electron-impact cracking of HfF(NH3) gas to HfF⁺ + NH3 + 2e⁻ / ωB97M-V//ωB97X-D3(BJ) (remark: not checked against measurements; spin-contaminated) / thermochemical threshold at 0 K: 8.00 eV
*CH3CH2C(O)CCHCHCH → *CH3CH2C(O)CCHCHC + *H over Co(0001) / harmonic transition-state theory on r2SCAN+rVV10//rev-vdW-DF2 (remark: the same calculation in rev-vdW-DF2 missed its lab check on barriers; its magnetic state may differ from rev-vdW-DF2's) / 200 °C forward rate constant, log10(k/s⁻¹): 8.0 / 300 °C forward rate constant, log10(k/s⁻¹): 9.0 / 400 °C forward rate constant, log10(k/s⁻¹): 9.7 / 300 °C reverse rate constant per site at unit coverages, log10(k/s⁻¹): 8.0
Hf2Zn [I4/mmm, tetragonal], r²SCAN geometry / LAK + Boltzmann transport with a constant mean free path (remark: the same calculation in r2SCAN missed its lab check) / ordinary low-field Hall coefficient RH for B ∥ a at 295 K (negative for electrons): -2.34 ×10⁻¹⁰ m³/C / low-field ordinary RH (295 K, H ∥ c): -1.60 ×10⁻¹⁰ m³/C / 295 K ordinary Hall coeff. (low field, avg. over directions, − for electrons, + for holes): -2.10 ×10⁻¹⁰ m³/C
wurtzite Al0.75Sc0.25N with Mg on 2.08% of the cation sites and Hf on 2.08% of the cation sites, stress-free, one quasi-random Al34Sc12HfMgN48 cell / DFT-LDA (remark: the same calculation in r2SCAN+rVV10 missed its lab check) / thickness-extensional coupling factor squared, k_t²: 20.1 %
bare amorphous Al2O3 substrate, reaction MoCl5 → MoCl4* + Cl* at a full inhibitor layer of (dimethylamino)trimethylsilane (bound by SiMe3(NMe2) → SiC4H12N* + CH3*; 0.9 per nm²), lateral cell area: 1.11 nm² / r2SCAN+rVV10 (remark: an unconfirmed saddle; one patch of a glass that a learned potential made) / qB(reacting O, TS) from Bader charge analysis: -1.65 e / qB(reacting Al, TS) from Bader charge analysis: 2.56 e / qB(reacting Mo, TS) from Bader charge analysis: 2.19 e / qB(reacting Cl, TS) from Bader charge analysis: -0.47 e
half-Heusler MgPtSb [F-43m], r2SCAN structure / LAK / Fermi velocity averaged over the Fermi surface: 9.40 ×10⁵ m/s
gas-phase reaction ScCp2(NMe2) → ScCp2 + NMe2 / r2SCAN-D4//PBE0-D3(BJ) (remark: not checked against measurements) / ΔH_diss(298 K) of the bond: 302.1 kJ/mol
Rh [Fm-3m], Cl on Rh's site / RPBE + defect scattering theory (remark: another form has nearly the same energy) / residual resistivity increase per at.% of defects, dilute limit: 4.20 μΩ cm per at.%